Calculated properties

Formula  Space group  System  Method  Result
AuCuHgSnS<sub>4</sub>  I-4  -  MACE-MPA-0 (machine-learned potential)  minimum optical phonon frequency ω<sub>min</sub> at the Γ point (imaginary modes negative) -29.86 cm^-1
BaLaPd<sub>2</sub>  P4/mmm  -  PET-MAD-S 1.6 (machine-learned potential)  minimum optical phonon frequency ω<sub>min</sub> at the Γ point (imaginary modes negative) 36.95 cm^-1
Fe2GaV  Fm-3m  -2.25% biaxial strain in the (001) plane, other dimensions held  DFT-HSE06  minimum optical phonon frequency ω<sub>min</sub> at the Γ point (imaginary modes negative) 242.4 cm^-1
In<sub>3</sub>Sb<sub>2</sub>  P-3m1  -  MACE-MPA-0 (machine-learned potential)  minimum optical phonon frequency ω<sub>min</sub> at the Γ point (imaginary modes negative) 43.17 cm^-1
Zr<sub>2</sub>Te<sub>3</sub>SeCl<sub>4</sub>  Cm  -  PET-MAD-S 1.6 (machine-learned potential)  minimum optical phonon frequency ω<sub>min</sub> at the Γ point (imaginary modes negative) 44.00 cm^-1
HfNb2  Cmmm  -  DFT-HSE06  minimum optical phonon frequency ω<sub>min</sub> at the Γ point (imaginary modes negative) 70.93 cm^-1
titanium nitride  P-6m2  on the lattice of MoN  DFT-r2SCAN  minimum optical phonon frequency ω<sub>min</sub> at the Γ point (imaginary modes negative) 377.4 cm^-1
ScPtGa  P63/mmc  on the lattice of TiPtGa  DFT-r2SCAN  minimum optical phonon frequency ω<sub>min</sub> at the Γ point (imaginary modes negative) 94.97 cm^-1
Ni<sub>2</sub>Ag<sub>3</sub>  R-3m  on the lattice of Pt2Ag3  DFT-PBEsol  minimum optical phonon frequency ω<sub>min</sub> at the Γ point (imaginary modes negative) 33.48 cm^-1
ordered Ca<sub>5</sub>Mg<sub>0.5</sub>Cd<sub>0.5</sub>  I4/mmm  -  DFT-r2SCAN  minimum optical phonon frequency ω<sub>min</sub> at the Γ point (imaginary modes negative) 51.11 cm^-1
La2OCl  R-3m  -  MACE-MPA-0 (machine-learned potential)  minimum optical phonon frequency ω<sub>min</sub> at the Γ point (imaginary modes negative) 83.71 cm^-1
Zr<sub>2</sub>PbGeS<sub>6</sub>Se<sub>2</sub>  Cm  at 6 GPa  PET-OMat-S+D3(BJ) (machine-learned potential)  minimum optical phonon frequency ω<sub>min</sub> at the Γ point (imaginary modes negative) 47.32 cm^-1
ordered Mg<sub>0.8</sub>Zn<sub>0.2</sub>Se  I4/m  -  SevenNet-l3i5 (machine-learned potential)  minimum optical phonon frequency ω<sub>min</sub> at the Γ point (imaginary modes negative) -54.30 cm^-1
ordered HfPtSTe<sub>2.5</sub>Se<sub>0.5</sub>  Cm  -  DFT-r2SCAN  minimum optical phonon frequency ω<sub>min</sub> at the Γ point (imaginary modes negative) 52.20 cm^-1
LuNi<sub>4</sub>Au  F-43m  on the lattice of HfNi4Au  DFT-HSE06  minimum optical phonon frequency ω<sub>min</sub> at the Γ point (imaginary modes negative) 122.9 cm^-1
ordered Pd<sub>3</sub>In<sub>1.5</sub>Ga<sub>0.5</sub>Ti  Cmmm  -  SevenNet-l3i5 (machine-learned potential)  minimum optical phonon frequency ω<sub>min</sub> at the Γ point (imaginary modes negative) -25.84 cm^-1
MgNiPd2  P4/mmm  -  DFT-PBEsol  minimum optical phonon frequency ω<sub>min</sub> at the Γ point (imaginary modes negative) 52.81 cm^-1
Ta7Mo  Cmmm  -  optPBE-vdW  minimum optical phonon frequency ω<sub>min</sub> at the Γ point (imaginary modes negative) 92.54 cm^-1
YPdAs  F-43m  -  DFT-PBEsol  minimum optical phonon frequency ω<sub>min</sub> at the Γ point (imaginary modes negative) 153.7 cm^-1; direction-averaged lattice contribution to the thermal conductivity at room temperature 4.967 W m⁻¹ K⁻¹; mean phonon thermal conductivity κ<sub>ph</sub> at room temperature, excluding phonon-isotope scattering 5.000 W m⁻¹ K⁻¹
VBiO5  C2/c  -0.75% biaxial strain in the (001) plane  DFT-PBEsol  minimum optical phonon frequency ω<sub>min</sub> at the Γ point (imaginary modes negative) 29.03 cm^-1
TaPt<sub>2</sub>  Immm  at 12 GPa  HSEsol  minimum optical phonon frequency ω<sub>min</sub> at the Γ point (imaginary modes negative) 123.5 cm^-1
Z-phase NbCrN  -  -1% uniaxial strain along [001]  DFT-r2SCAN  minimum optical phonon frequency ω<sub>min</sub> at the Γ point (imaginary modes negative) 142.7 cm^-1
Ta<sub>5</sub>Rh<sub>2</sub>  I4/mmm  -  SevenNet-0 (machine-learned potential)  minimum optical phonon frequency ω<sub>min</sub> at the Γ point (imaginary modes negative) 51.97 cm^-1
CuTlSe2  I-42d  -  DFT-PBEsol  minimum optical phonon frequency ω<sub>min</sub> at the Γ point (imaginary modes negative) 44.43 cm^-1
Hf<sub>2</sub>BiN  P6<sub>3</sub>/mmc  -  DFT-r2SCAN  minimum optical phonon frequency ω<sub>min</sub> at the Γ point (imaginary modes negative) 57.56 cm^-1
NaInS  Cmcm  -  DFT-r2SCAN  minimum optical phonon frequency ω<sub>min</sub> at the Γ point (imaginary modes negative) 52.15 cm^-1
aluminum tantalate  Cmmm  -  MACE-MPA-0 (machine-learned potential)  minimum optical phonon frequency ω<sub>min</sub> at the Γ point (imaginary modes negative) 125.0 cm^-1
Au<sub>5</sub>Sn  R32  +1.5% uniaxial strain along [0001]  DFT-HSE06  minimum optical phonon frequency ω<sub>min</sub> at the Γ point (imaginary modes negative) 34.84 cm^-1
CaPd<sub>2</sub>Zn<sub>2</sub>  I4/mmm  -  PET-MAD-S 1.6 (machine-learned potential)  minimum optical phonon frequency ω<sub>min</sub> at the Γ point (imaginary modes negative) 83.98 cm^-1
K2CaCdSb2  P-4m2  -1.2% uniaxial strain along [100]  PET-MAD-S 1.6 (machine-learned potential)  minimum optical phonon frequency ω<sub>min</sub> at the Γ point (imaginary modes negative) 69.97 cm^-1
ZnPtH6  R-3  -  DFT-HSE06  minimum optical phonon frequency ω<sub>min</sub> at the Γ point (imaginary modes negative) -48.28 cm^-1
TiV<sub>3</sub>  P4/nmm  -  DFT-PBEsol  minimum optical phonon frequency ω<sub>min</sub> at the Γ point (imaginary modes negative) 37.85 cm^-1